DFT results

## Ir2 V1 Zn1 (P4/mmm), (001) biaxial strain, ε∥ = +2%, ε⊥ = 0
r2SCAN results
density of states within about 0.2 eV of the Fermi level: 0.747 states/eV per atom
mean Fermi velocity: 4.750 10⁵ m/s
energy relative to the unstrained cell: 18.26 meV/atom
mean in-plane stress, positive in tension: 10.27 GPa

## Mo4AlPt3 (Amm2)
HSE03+SOC results
density of states within about 0.2 eV of the Fermi level: 0.483 states/eV per atom

## C2 N1 Nb1 W2 (Amm2)
PBEsol results
density of states within about 0.2 eV of the Fermi level: 0.139 states/eV per atom
shear modulus (Hill average): 264.0 GPa
Young's modulus (Hill average): 642.9 GPa
Poisson's ratio (Hill average): 0.218
longitudinal speed of sound in a polycrystal: 7.437 km/s
transverse speed of sound in a polycrystal: 4.468 km/s

## Hf3 P4 Ti1 (P3m1), under an applied pressure of 2.5 GPa
BLYP results
density of states within about 0.2 eV of the Fermi level: 0.336 states/eV per atom